| compound | symmetry | case | experiment | theory | result |
|---|---|---|---|---|---|
| LaAg4Si2 | Cmmm, orthorhombic | (041) surface plane | - | DFT-r2SCAN | surface energy 1.1 J/m² |
| Ca2LaTaO6 | Pc, monoclinic | - | - | DFT-r2SCAN | density 6.04 g/cm³; energy above competing phases -9 meV/atom; cohesive energy 6.76 eV/atom |
| ordered Cd0.5Zn0.5Se0.5S0.5 | R3m, rhombohedral | - | - | G0W0@r2SCAN (with r2SCAN's spin-orbit coupling added) | calculated least direct gap by G0W0 with spin-orbit coupling 2.41 eV; calculated excess of the least direct gap over the band gap by G0W0 with spin-orbit coupling 0.00 eV |
| Sc5MgIn3 | P6_3/mcm, hexagonal | - | - | DFT-r2SCAN | shear modulus 46 GPa; Young's modulus 113 GPa |
| AgZn2GaSe4 | I-42m, tetragonal | - | - | DFT-r2SCAN | lattice thermal conductivity in its best direction at 300 K by the Boltzmann equation in r2SCAN 3.20 W/(m K); rise in the lattice thermal conductivity in r2SCAN at 300 K with one isotope of each element 1.15 % |
| CaFe2O4-type SrY2O4 | - | - | thermal conductivity 7.6 W/(m K) (polycrystal, 300 K, 98.8% dense, laser flash) | Boltzmann equation in the hybrid HSE06 | share of the lattice thermal conductivity that is tunnelling between modes at 300 K by the Boltzmann equation in HSE06 12.00 %; ratio of the lattice thermal conductivity in HSE06 at 300 K in the best direction to that in the worst 2.57; lattice thermal conductivity in HSE06 at 300 K in the worst direction 2.60 W/(m K); mean width of the phonons, as a share of their frequency, in HSE06 at 300 K 2.6 %; mean lattice thermal conductivity at 300 K by the Boltzmann equation in HSE06 4.02 W/(m K) |
| Fe5Sn | P-3m1, trigonal | - | - | r2SCAN+rVV10 | volume 13 Å³ per atom |
| PrPd2Sn4 | Cmcm, orthorhombic | - | - | r2SCAN+rVV10 | volume 23 Å³ per atom |
| AuSbS | Pca21 | - | - | r2SCAN+D4 | shear modulus 15 GPa; Young's modulus 39 GPa |
| Ag2MnSiSe4 | Pmn2_1, orthorhombic | - | - | DFT-r2SCAN | shear modulus 14 GPa; Young's modulus 38 GPa |
| Fe3Ni8 | C2/m | - | - | r2SCAN, with independent particles | film's extinction coefficient k at 365 nm 3.30; film's refractive index n at 365 nm 1.73 |
| V4Co2N | Fd-3m, cubic | - | - | DFT-r2SCAN | largest atomic moment 1.23 μB; magnetisation 0.50 T; size of the spin polarisation at Fermi level 48 %; lead of parallel spins over the best other order 27 meV per magnetic atom |
| WF6 | Pnma | - | - | r2SCAN+rVV10 | bulk modulus 15 GPa |
| ScAuAl2 | Cmcm, orthorhombic | - | - | DFT-r2SCAN | volume 18 Å³ per atom |
| ordered CdSn0.5Ge0.5P2 | I-4, tetragonal | - | - | DFT-r2SCAN | calculated band gap 1.0 eV |
| Sr2Si5N8 | Pmn21 | (100) surface | - | DFT-r2SCAN | ionization energy 5.4 eV |